{"formula": "amorphous InGaZnO4 of low density (5.24 g/cm³)", "case": "O atom (bonded to 2 In and 1 Ga; 2.74 Å from the defect) at an O vacancy (charge 0; the missing O was bonded to 2 In and 1 Ga; nearest metals In at 1.7 Å, In at 1.8 Å, Ga at 2.2 Å, Ga at 2.9 Å and In at 3.4 Å)", "xc": "DFT-r2SCAN", "remark": "not checked against measurements; a learned potential made the glass; with the core hole its sign may differ", "O 1s binding energy shift in the initial-state approximation, relative to the O mean in the pristine film [eV]": 0.16, "ΔE_B(O 1s, initial state) with respect to the same site in the defect-free cell [eV]": -0.30}